Calculated properties

Within HISS, Re on Al's site in wurtzite AlN (P63mc) (net spin 1 μB at charge +3 and 2 μB at charge +2) is found to have a mass-weighted lattice relaxation ΔQ between the +3 and +2 charge states of 1.31 amu^½ Å and a largest single-atom relaxation between charge states +3 and +2 of 0.08 Å.

Ge on Si's site next to interstitial Cu in diamond cubic Si (Fd-3m) (net spin 0 μB at charge +1 and 1 μB at charge 0) was studied in HISS (remark: depends on the cell's size), where its mass-weighted lattice relaxation ΔQ between the +1 and 0 charge states equals 0.23 amu^½ Å and its largest single-atom relaxation between charge states +1 and 0 equals 0.01 Å.